Calculated properties

The point defect Pt$_{\mathrm{Ag}}$ in Y$_2$RuAgC [P4/mmm] (1 in 6) was studied in optB88-vdW, where its density of states within about 0.4 eV of the Fermi level equals 0.485 states/eV per atom.
CuMn$_5$S$_8$ [I$\bar{4}$m2] was studied in HSE, where its density of states within about 0.4 eV of the Fermi level equals 0.298 states/eV per atom, its spin polarisation near the Fermi level equals 98.61 % and its largest spin moment on one atom equals 3.976 μB.
Within HSE, Mg$_2$Pd$_8$Zn [P4/mmm] is found to have a density of states within about 0.4 eV of the Fermi level of 0.532 states/eV per atom.
Within GGA-PBEsol, Ag$_2$V$_3$S$_6$Te [P$\bar{6}$2m] is found to have a density of states within about 0.4 eV of the Fermi level of 0.431 states/eV per atom.
Within GGA-PBEsol, the point defect Pt$_{\mathrm{Rh}}$ (next to 3 Ge and 8 Zn) in Rh$_2$Zn$_4$GeSi [P$\bar{6}$m2] (1 in 8) is found to have a density of states within about 0.4 eV of the Fermi level of 0.186 states/eV per atom.
The point defect Nb$_{\mathrm{Zr}}$ (site 3 of 3) in Zr$_5$C$_3$N$_2$ [C2/m] (1 in 15) was studied in r²SCAN+SOC, where its density of states within about 0.4 eV of the Fermi level equals 0.242 states/eV per atom.
Sr$_2$Ag$_3$ZnAl$_4$ [C222] was studied in AM05, where its density of states within about 0.4 eV of the Fermi level equals 0.463 states/eV per atom.
Within HSE, a neutral Al-on-Ag antisite (5-fold site) in Sr2AuAg3Al4 [P-4m2] (30-atom cell) is found to have a density of states within about 0.4 eV of the Fermi level of 0.377 states/eV per atom.
Zn substituting for Cu (site 1 of 4) in Mg3ZrCu8 [P3m1] (1 in 24) was studied in GGA-PBEsol, where its density of states within about 0.4 eV of the Fermi level equals 0.420 states/eV per atom.
Within HISS, TiRu$_2$Ni$_2$Al$_3$ [Cm] is found to have a density of states within about 0.4 eV of the Fermi level of 0.290 states/eV per atom.
The neutral point defect O$_{\mathrm{i}}$ in Ta$_2$Se$_3$Te [P$\bar{6}$m2] (36-atom cell) was studied in SG4 (remark: doubtful: the cells may differ in a second way, such as a distortion that only some of them made, so their differences needn't come from the stated change), where its density of states within about 0.4 eV of the Fermi level equals 0.654 states/eV per atom.
Within r²SCAN, the neutral point defect V$_{\mathrm{C}}$ (next to 3 Hf and 3 Ta) in HfTa$_3$C$_2$As$_2$ [P3m1] (32-atom cell) is found to have a density of states within about 0.4 eV of the Fermi level of 0.322 states/eV per atom.
As substituting for S (next to 1 Mo and 2 Nb) in Nb2MoVS8 [Pmm2] (12.5% As) was studied in MGGAC, where its density of states within about 0.4 eV of the Fermi level equals 0.402 states/eV per atom, its spin polarisation near the Fermi level equals -18.85 %, its net spin moment of the cell equals 2.105 μB and its largest spin moment on one atom equals 1.366 μB.
Pt substituting for Fe in spinel MnFe2O4 [Fd-3m] (1 in 8) was studied in r²SCAN, where its density of states within about 0.4 eV of the Fermi level equals 0.289 states/eV per atom, its spin polarisation near the Fermi level equals -59.12 %, its net spin moment of the cell equals 54 μB and its largest spin moment on one atom equals 4.264 μB.
Within vdW-DF-cx, La2Ir4Sn3Sb [C222] is found to have a density of states within about 0.4 eV of the Fermi level of 0.503 states/eV per atom.
Within HSE, Ti$_2$NbSb [P4/mmm] is found to have a density of states within about 0.4 eV of the Fermi level of 0.571 states/eV per atom, a shear modulus (Hill average) of 81.37 GPa, a Young's modulus (Hill average) of 206.0 GPa, an elastic constant C11 of 234.4 GPa, an elastic constant C12 of 110.5 GPa and an elastic constant C13 of 81.49 GPa.